Calculated properties

| Crystal | Symmetry | System | Method | Result |
|---|---|---|---|---|
| Sn3S4Se2 | - | 2D form | r2SCAN meta-GGA | lattice parameter a 3.729 Å; unit-cell edge length b 19.33 Å; vertical distance between the top and bottom atoms 3.244 Å |
| Mg2MnI3Br3 | P1, triclinic | - | r2SCAN+rVV10 | average distance from Br to its 3 nearest neighbors 2.701 Å |
| rhombohedral CaC6(10-10) surface | - | d_slab = 3.7 Å | r2SCAN meta-GGA | γ_surf 2.12 J/m2 |
| IrAsTe(010) surface | Pca2_1, orthorhombic | d_slab = 6.2 Å | HSE06 hybrid DFT | γ_surf 0.90 J/m2 |